First-principles data

1. α-cristobalite SiO2(101) surface with 4.9 single silanols/nm², etch step (*O)SiF(CH3)2 + HF(g) → *OH + SiF2(CH3)2(g) (HF breaking the last Si-O back bond), supercell cross-section 1.63 nm²: rev-vdW-DF2//r2SCAN+rVV10 (remark: not checked against measurements) pre-reaction adsorption energy (negative = favorable) -0.63 eV, energy of the separated products relative to the separated reactants -0.05 eV, energy change on forming the adsorbed products from the separated reactants -0.49 eV, desorption energy E_des of the volatile product 0.43 eV